Simulation summary

crystal  case  method  remark  ¹⁷O quadrupolar coupling constant C_Q [MHz]
amorphous In-Zn oxide (In:Zn = 2:1)  O atom (bonded to 4 In; 3.62 Å from the defect) at an O vacancy holding one H (charge +1; as H on metal; the missing O was bonded to 2 In and 1 Zn; nearest metals Zn at 1.8 Å, In at 2.1 Å, In at 2.6 Å, In at 3.7 Å and Zn at 3.8 Å)  LAK on r2SCAN geometries  such values missed their lab check; a learned potential made the glass; includes a lasting rearrangement of the glass  -1.47